Q: What does RPBE//r²SCAN+rVV10 give for the reaction Al(NMe2)* + F* + Ga(NMe2)3(g) → Al(NMe2)2* + GaF(NMe2)2(g) at a top Al atom (originally bonded to 3 F and 3 O) on fluorinated alpha-Al₂O₃(0001), 10.2 F/nm² (reconstructed surface, 1.37 nm² cell) (remark: not checked against measurements; the surface has many rebuilt forms, and lower ones may exist)?
A: The reaction energy of the ligand's uptake is 0.03 eV.

Task: estimate the ωB97M-V//r²SCAN+rVV10 result for the reaction Al(NMe2)2* + F* + HNMe2(g) → Al(NMe2)3* + HF(g) at a top Al atom (originally bonded to 5 F) on α-AlF₃ (112̄0) (in-plane supercell area: 1.39 nm2) (remark: not checked against measurements; a state may be metastable).
Answer: reaction energy of the ligand's uptake 2.19 eV

Task: estimate the r²SCAN+rVV10 result for the reaction Sn* + F* + Hacnac(g) → Sn(acnac)* + HF(g) (acnac = 4-iminopent-2-en-2-olate) at a top Sn atom (originally bonded to 5 O and 1 F) on rutile SnO₂(110) fluorinated to a coverage of 9.3 F atoms/nm² (in-plane supercell area: 1.29 nm2) (remark: not checked against measurements; a state may be metastable; sensitive to the slab's thickness).
Answer: reaction energy of the ligand's uptake 0.01 eV

Task: estimate the r²SCAN+rVV10 result for the reaction Zr(OCH3)2* + F* + CH3OH(g) → Zr(OCH3)3* + HF(g) at a top Zr atom (originally bonded to 6 F; already out on the surface, 6.4 Å from its lattice site) on fluorinated (1̄11) facet of m-ZrO₂ carrying 18.0 F per square nanometre (reconstructed surface, 1.33 nm² cell) (remark: not checked against measurements; includes a rearrangement of the surface; the surface has many rebuilt forms, and lower ones may exist; the surface is metastable, as it has a lower form).
Answer: reaction energy of the ligand's uptake 0.26 eV